Calculations on Ga substituting for Al in Ba2CaPt7Al2 (space group C2/m) (1 in 6) with HSE06 yield a substitutional energy of 0.62 eV.
With GGA-PBEsol, we obtain for Ca on the Sr site (CaSr) in Sr2Pt3Ga4Sn (space group P-4m2) (1-in-8 replacement) a substitutional energy of 0.05 eV.
With r²SCAN+rVV10, we obtain for Cu on the Pt site (CuPt) in ZrPtSi (space group P6_3mc) (1-in-12 replacement) a substitutional energy of 1.77 eV.
With r²SCAN, we obtain for I substituting for Se (site 1 of 3) in PdGeSe3 (space group C2/m) (1 in 18) (remark: doubtful: it includes the strain energy of another functional's geometry) a substitutional energy of 1.10 eV.
Calculations on Ag on the Ge site (AgGe) in Zr3GeO8 (space group I-42m) (1-in-4 replacement) with GGA-PBEsol yield a substitutional energy of 7.84 eV.
With GGA-PBEsol, we obtain for Se substituting for Te (next to 3 Ag and 1 Te) in Ag2Te2S (space group P-1) (1 in 12) a substitutional energy of -0.02 eV.
With HSE06, we obtain for Mg on the Ca site (MgCa) in perovskite calcium titanate (space group Pnma) (1-in-8 replacement) (remark: doubtful: it includes the strain energy of another functional's geometry) a substitutional energy of 1.76 eV.
With r²SCAN, we obtain for N on the O site (NO) (next to 2 Pt) in Ca2PtO4 (space group Pbam) (1-in-16 replacement) a substitutional energy of 3.36 eV.
Calculations on Sb on the Bi site (SbBi) in Pd5ZnBi (space group P4/mmm) (1-in-4 replacement) with HSE06 yield a substitutional energy of -0.75 eV.
Calculations on Au on the Pb site (AuPb) (site 7 of 7) in Pb7S4Se3 (space group Cm) (1-in-21 replacement) with r²SCAN yield a substitutional energy of 2.23 eV.
With r²SCAN+rVV10, we obtain for Sb substituting for In in YInO3 (space group P63cm) (1 in 6) a substitutional energy of 2.21 eV.
With GGA-PBEsol, we obtain for Ga on the Au site (GaAu) in Zr2AuAl2 (space group C2/m) (1-in-6 replacement) a substitutional energy of 0.18 eV.